the reaction AlH(N(CH3)3)* → Al(N(CH3)3)* + H* on Al-terminated D023-ZrAl3(110) / harmonic transition-state theory on optB88-vdW//rev-vdW-DF2 (remark: the same calculation in rev-vdW-DF2 missed its lab check on barriers) / log10 k_fwd (s⁻¹) at 200 °C 9.2 / log10 k_fwd (s⁻¹) at 300 °C 9.9 / log10 k_fwd (s⁻¹) at 400 °C 10.4 / log₁₀(k_−1/s⁻¹), reverse step, per site with θ = 1 for each reacting adsorbate, T = 300 °C 10.2
the reaction SiF3N(CH3)2* → N(CH3)2* + SiF3* on Ni/Si-terminated NiSi(010) (axes b < a < c) / harmonic transition-state theory on optB88-vdW//rev-vdW-DF2 (remark: the same calculation in rev-vdW-DF2 missed its lab check on barriers) / log10 k_fwd (s⁻¹) at 200 °C 9.4 / log10 k_fwd (s⁻¹) at 300 °C 9.9 / log10 k_fwd (s⁻¹) at 400 °C 10.2 / log₁₀(k_−1/s⁻¹), reverse step, per site with θ = 1 for each reacting adsorbate, T = 300 °C 3.4 / log10 of the reactive sticking coefficient at 300 °C -2.9
amorphous In-Ga-Zn-O (In:Ga:Zn = 1:3:6), 12 O atoms (those within 4 Å of the defect) at an O vacancy (charge +2; the missing O was bonded to 1 Ga and 2 Zn; nearest metals Zn at 2.3 Å, Zn at 2.4 Å, Ga at 2.5 Å, Zn at 2.9 Å and Ga at 3.0 Å) / DFT (r2SCAN) (remark: not checked against measurements; a learned potential made the glass; without the cell's charged background, about 0.2 eV higher per unit of positive charge) / mean O 1s ΔBE (initial state, same atoms, defective minus defect-free) 0.20 eV
non-crystalline In-Ga oxide of metal composition In:Ga = 2:1, O atom (of a hydroxyl; neighbours Ga at 1.98 Å (which has 5 O), Ga at 2.10 Å (5 O), In at 2.14 Å (6 O); H at 1.005 Å; 1.01 Å from the defect) at interstitial H (charge +1; as a hydroxyl; nearest metals Ga at 2.5 Å, Ga at 2.6 Å, In at 2.7 Å, In at 2.8 Å and In at 2.9 Å) / r2SCAN with a full core hole (remark: such values missed their lab check; a learned potential made the glass) / change in oxygen K-edge X-ray absorption onset energy from that of the same atom without the defect 1.92 eV / centre-of-gravity shift of the O K-edge absorption spectrum with respect to the same atom in the defect-free cell 1.26 eV
O vacancy with added F near the interface of HfO2/SiO2 on Si(001) (model 2), 0.0 Å below the upper SiO2/Si(001) interface (interface 1), in the Si / DFT (r2SCAN) (remark: one site in one model; not checked against measurements) / passivation energy relative to F2 molecules (negative if exothermic) with the Fermi level at Si midgap -3.61 eV / defect passivation energy with HF as the reactant and 1/2 H2 as the byproduct (Fermi energy at the center of the silicon bandgap, negative if exothermic) -0.80 eV
reaction Al(dmap)Cl2* → AlCl2* + dmap* on Al-terminated NiAl(100), dmap: 1-dimethylamino-2-propoxide / rev-vdW-DF2 (remark: this method missed its lab check; only an estimate, as no saddle converged; further bonds break past the saddle) / activation energy (Ea) relative to the adsorbed reactant state 1.45 eV / ETS − E(gas-phase reactant) -1.18 eV
OH-covered monoclinic HfO2(-111) (2.3 terminal OH nm⁻², 2.3 bridging OH nm⁻²), band of the O-H stretch of hydrogen-bonded OH bonded to two Hf (one mode per cell) at the reacting site before the step OH* + MeSO3H → O3SMe* + H2O, slab model with a cell area of 1.3 nm² / DFT-PBEsol (remark: not checked against measurements) / IR intensity per cell with the field normal to the surface 47 km/mol
one Sc dopant at a first-layer Pd lattice site of the Pd(111) slab / r2SCAN+rVV10 on rescaled rev-vdW-DF2 geometries (remark: the same calculation in rev-vdW-DF2 missed its lab check on pure metals) / E_f(Sc_Pd) with respect to solid Sc and Pd -3.68 eV / solute segregation energy (zero at the corresponding site 4.5 Å deep, negative where this site is more stable) 0.26 eV